DFT results

Q: What does HSE06 hybrid DFT give for an O–O defect pair (O_F–O_F) in CaF₂ [#225] (ground-state configuration in each charge state) (remark: the supercell may bias an open shell's anisotropy; not checked against measurements)?
A: The variation in defect formation energy with Fermi level at the top of the valence band, charge state +2, isotropic volume change of -1.5% is 122 meV, the variation in defect formation energy with Fermi level at the top of the valence band, charge state +2, isotropic volume change of +1.5% is -122 meV, the change in defect formation energy at -2% biaxial strain in the (001) plane, most favorable orientation, charge state +2, Fermi level at the VBM is 342 meV, the change in defect formation energy at +2% biaxial strain in the (001) plane, most favorable orientation, charge state +2, Fermi level at the VBM is -47 meV, the strain-induced shift in formation energy for the lowest-energy defect orientation, uniaxial stress along [110], -1% strain, q = +2, EF = E_VBM is 2 meV and the strain-induced shift in formation energy for the lowest-energy defect orientation, uniaxial stress along [110], +1% strain, q = +2, EF = E_VBM is -47 meV.

Q: What does HSE06 hybrid DFT give for a Sr–S defect pair (Sr_Hf–S_O) in monoclinic HfO₂ [#14] (ground-state configuration in each charge state) (remark: not checked against measurements)?
A: The variation in defect formation energy with Fermi level at the top of the valence band, charge state +2, isotropic volume change of -1.5% is 333 meV, the variation in defect formation energy with Fermi level at the top of the valence band, charge state +2, isotropic volume change of +1.5% is -355 meV, the E_form(ε_biax = -2%) − E_form(ε_biax = 0), (001) plane, q = +2, EF = EV is 656 meV, the E_form(ε_biax = +2%) − E_form(ε_biax = 0), (001) plane, q = +2, EF = EV is -814 meV, the ΔE^f (q = +2, EF = Ev, σ ∥ [100], ε = -1%) is 118 meV and the ΔE^f (q = +2, EF = Ev, σ ∥ [100], ε = +1%) is -125 meV.

Q: What does HSE06 hybrid DFT give for a Ti–F defect pair (Ti_Si–F_C) in 4H-SiC [#186] (ground-state configuration in each charge state) (remark: not checked against measurements)?
A: The variation in defect formation energy with Fermi level at the top of the valence band, charge state +3, isotropic volume change of -1.5% is 172 meV, the variation in defect formation energy with Fermi level at the top of the valence band, charge state +3, isotropic volume change of +1.5% is -173 meV, the E_form(ε_biax = -2%) − E_form(ε_biax = 0), (001) plane, q = +3, EF = EV is 699 meV, the E_form(ε_biax = +2%) − E_form(ε_biax = 0), (001) plane, q = +3, EF = EV is -242 meV, the strain-induced shift in formation energy for the lowest-energy defect orientation, uniaxial stress along [100], -1% strain, q = +3, EF = E_VBM is 273 meV and the strain-induced shift in formation energy for the lowest-energy defect orientation, uniaxial stress along [100], +1% strain, q = +3, EF = E_VBM is -3 meV.

Task: estimate the HSE06 hybrid DFT result for a Zn–Be defect pair (Zn_Al–Be_Al) in wurtzite AlN [#186] (ground-state configuration in each charge state) (remark: not checked against measurements).
Answer: variation in defect formation energy with Fermi level at the top of the valence band, charge state -1, isotropic volume change of -1.5% -5 meV, variation in defect formation energy with Fermi level at the top of the valence band, charge state -1, isotropic volume change of +1.5% -3 meV, E_form(ε_biax = -2%) − E_form(ε_biax = 0), (001) plane, q = -1, EF = EV 221 meV, E_form(ε_biax = +2%) − E_form(ε_biax = 0), (001) plane, q = -1, EF = EV -270 meV, strain-induced shift in formation energy for the lowest-energy defect orientation, uniaxial stress along [100], -1% strain, q = -1, EF = E_VBM 43 meV and strain-induced shift in formation energy for the lowest-energy defect orientation, uniaxial stress along [100], +1% strain, q = -1, EF = E_VBM -50 meV

Task: estimate the HSE06 hybrid DFT result for Pd at the In position (Pd_In) in ZB InP (ground-state configuration in each charge state) (remark: the same atoms are lower as another defect; the spin is unsure).
Answer: variation in defect formation energy with Fermi level at the top of the valence band, charge state +1, isotropic volume change of -1.5% -81 meV, variation in defect formation energy with Fermi level at the top of the valence band, charge state +1, isotropic volume change of +1.5% 76 meV, change in defect formation energy at -2% biaxial strain in the (001) plane, most favorable orientation, charge state +1, Fermi level at the VBM -103 meV, change in defect formation energy at +2% biaxial strain in the (001) plane, most favorable orientation, charge state +1, Fermi level at the VBM 98 meV, strain-induced shift in formation energy for the lowest-energy defect orientation, uniaxial stress along [110], -1% strain, q = +1, EF = E_VBM -20 meV and strain-induced shift in formation energy for the lowest-energy defect orientation, uniaxial stress along [110], +1% strain, q = +1, EF = E_VBM 26 meV

Q: What does HSE06 hybrid DFT give for a vacancy of Te next to a vacancy of Te in zinc-blende CdTe [F-43m] (in its lowest form at each charge) (remark: the pair may not be bound; not checked against measurements)?
A: The variation in defect formation energy with Fermi level at the top of the valence band, charge state +4, isotropic volume change of -1.5% is 318 meV, the variation in defect formation energy with Fermi level at the top of the valence band, charge state +4, isotropic volume change of +1.5% is -324 meV, the change in defect formation energy at -2% biaxial strain in the (001) plane, most favorable orientation, charge state +4, Fermi level at the VBM is 468 meV, the change in defect formation energy at +2% biaxial strain in the (001) plane, most favorable orientation, charge state +4, Fermi level at the VBM is 17 meV, the strain-induced shift in formation energy for the lowest-energy defect orientation, uniaxial stress along [110], -1% strain, q = +4, EF = E_VBM is 222 meV and the strain-induced shift in formation energy for the lowest-energy defect orientation, uniaxial stress along [110], +1% strain, q = +4, EF = E_VBM is 13 meV.

Task: estimate the HSE06 hybrid DFT result for a Zr–Fe defect pair (Zr_Ga–Fe_Ga) in monoclinic Ga₂O₃ (ground-state configuration in each charge state) (remark: the supercell may bias an open shell's anisotropy; not checked against measurements).
Answer: ΔEf (q = 0) at a hydrostatic volume change ΔV/V0 = -1.5% 220 meV, ΔEf (q = 0) at a hydrostatic volume change ΔV/V0 = +1.5% -216 meV, E_form(ε_biax = -2%) − E_form(ε_biax = 0), (001) plane, q = 0 347 meV, E_form(ε_biax = +2%) − E_form(ε_biax = 0), (001) plane, q = 0 -386 meV, change in defect formation energy at -1% strain under uniaxial stress along [100], charge state 0 45 meV and change in defect formation energy at +1% strain under uniaxial stress along [100], charge state 0 -44 meV

Q: What does HSE06 hybrid DFT give for a vacancy–Ca defect pair (Va_O–Ca_Y) in cubic Y₂O₃ (ground-state configuration in each charge state) (remark: not checked against measurements)?
A: The variation in defect formation energy with Fermi level at the top of the valence band, charge state -1, isotropic volume change of -1.5% is 59 meV, the variation in defect formation energy with Fermi level at the top of the valence band, charge state -1, isotropic volume change of +1.5% is -67 meV, the change in defect formation energy at -2% biaxial strain in the (001) plane, most favorable orientation, charge state -1, Fermi level at the VBM is 13 meV, the change in defect formation energy at +2% biaxial strain in the (001) plane, most favorable orientation, charge state -1, Fermi level at the VBM is -184 meV, the strain-induced shift in formation energy for the lowest-energy defect orientation, uniaxial stress along [110], -1% strain, q = -1, EF = E_VBM is -3 meV and the strain-induced shift in formation energy for the lowest-energy defect orientation, uniaxial stress along [110], +1% strain, q = -1, EF = E_VBM is -44 meV.

Task: estimate the HSE06 hybrid DFT result for a substitutional Os impurity (Os_Ge) in diamond-cubic Ge [#227] (ground-state configuration in each charge state).
Answer: ΔEf (q = 0) at a hydrostatic volume change ΔV/V0 = -1.5% -24 meV, ΔEf (q = 0) at a hydrostatic volume change ΔV/V0 = +1.5% 25 meV, formation energy shift for q = 0 under -2% in-plane biaxial strain on (001), energetically preferred orientation -54 meV, formation energy shift for q = 0 under +2% in-plane biaxial strain on (001), energetically preferred orientation 34 meV, change in defect formation energy at -1% strain under uniaxial stress along [110] for charge state 0, most favorable orientation -12 meV and change in defect formation energy at +1% strain under uniaxial stress along [110] for charge state 0, most favorable orientation 9 meV

Task: estimate the HSE06 hybrid DFT result for Si on Ga's site next to Si on Ga's site in zinc-blende GaP [F-43m] (in its lowest form at each charge) (remark: not checked against measurements).
Answer: ΔEf (q = 0) at a hydrostatic volume change ΔV/V0 = -1.5% -55 meV, ΔEf (q = 0) at a hydrostatic volume change ΔV/V0 = +1.5% 48 meV, formation energy shift for q = 0 under -2% in-plane biaxial strain on (001), energetically preferred orientation -172 meV, change in defect formation energy at -1% strain under uniaxial stress along [110] for charge state 0, most favorable orientation -44 meV and change in defect formation energy at +1% strain under uniaxial stress along [110] for charge state 0, most favorable orientation -21 meV

Q: What does HSE06 hybrid DFT give for a Si–Mg defect pair (Si_Ga–Mg_Ga) in zinc-blende GaAs (ground-state configuration in each charge state)?
A: The ΔEf (q = 0) at a hydrostatic volume change ΔV/V0 = -1.5% is 21 meV, the ΔEf (q = 0) at a hydrostatic volume change ΔV/V0 = +1.5% is -22 meV, the formation energy shift for q = 0 under -2% in-plane biaxial strain on (001), energetically preferred orientation is 16 meV, the formation energy shift for q = 0 under +2% in-plane biaxial strain on (001), energetically preferred orientation is -54 meV, the change in defect formation energy at -1% strain under uniaxial stress along [110] for charge state 0, most favorable orientation is 4 meV and the change in defect formation energy at +1% strain under uniaxial stress along [110] for charge state 0, most favorable orientation is -15 meV.

Task: estimate the HSE06 hybrid DFT result for a vacancy–Si defect pair (Va_Ga–Si_Ga) in wurtzite GaN (ground-state configuration in each charge state) (remark: not checked against measurements).
Answer: variation in defect formation energy with Fermi level at the top of the valence band, charge state -2, isotropic volume change of -1.5% -48 meV, variation in defect formation energy with Fermi level at the top of the valence band, charge state -2, isotropic volume change of +1.5% 28 meV, E_form(ε_biax = -2%) − E_form(ε_biax = 0), (001) plane, q = -2, EF = EV -209 meV, E_form(ε_biax = +2%) − E_form(ε_biax = 0), (001) plane, q = -2, EF = EV -231 meV, strain-induced shift in formation energy for the lowest-energy defect orientation, uniaxial stress along [100], -1% strain, q = -2, EF = E_VBM -116 meV and strain-induced shift in formation energy for the lowest-energy defect orientation, uniaxial stress along [100], +1% strain, q = -2, EF = E_VBM -83 meV

Q: What does HSE06 hybrid DFT give for Mo at the Sn position (Mo_Sn) in tetragonal rutile SnO₂ (ground-state configuration in each charge state) (remark: the supercell may bias an open shell's anisotropy; not checked against measurements)?
A: The variation in defect formation energy with Fermi level at the top of the valence band, charge state +1, isotropic volume change of -1.5% is -87 meV, the variation in defect formation energy with Fermi level at the top of the valence band, charge state +1, isotropic volume change of +1.5% is 83 meV, the E_form(ε_biax = -2%) − E_form(ε_biax = 0), (001) plane, q = +1, EF = EV is -200 meV, the E_form(ε_biax = +2%) − E_form(ε_biax = 0), (001) plane, q = +1, EF = EV is 165 meV, the ΔE^f (q = +1, EF = Ev, σ ∥ [100], ε = -1%) is -21 meV and the ΔE^f (q = +1, EF = Ev, σ ∥ [100], ε = +1%) is 17 meV.